## CsAlTiO4 (space group I-4)
r2SCAN+rVV10 results
average volume per atom: 19.6 Å^3/atom